Simulation summary

Mn3NP (Cmcm, No. 63), antiferromagnetic order between adjacent (100) planes by r2SCAN+rVV10 => calculated E_g 0.00 eV
MgHfPtZn (P4/nmm, No. 129) by HSE12s => calculated E_g 0.00 eV
Ta8Ni3Pt (I4122, No. 98) by HSE => calculated E_g 0.00 eV
RbCoGaF6 (P312, No. 149) by GGA-PBEsol => calculated E_g 0.00 eV